At the r²SCAN level, Lu₂SCl₄ (P1̄) shows a density of 4.35 g/cm³, a decomposition energy (negative if stable) of 44 meV per atom and a cohesive energy of 4.87 eV/atom.
At the r²SCAN+rVV10 level, K₂Ag (P6₃/mmc) shows a density of 2.04 g/cm³, a decomposition energy (negative if stable) of 209 meV per atom, a cohesive energy of 1.46 eV/atom and a DOS at EF of 0.52 per eV per atom.
At the r²SCAN level, Ag₁₆Cu₈SbO₄(PO₄)₇ (P1) shows a density of 6.17 g/cm³, a decomposition energy (negative if stable) of 92 meV per atom and a cohesive energy of 4.21 eV/atom.
According to r²SCAN, Nb6O (C2/m) has a density of 8.28 g/cm³, a decomposition energy (negative if stable) of 12 meV per atom, a cohesive energy of 6.54 eV/atom and a DOS at EF of 0.62 per eV per atom.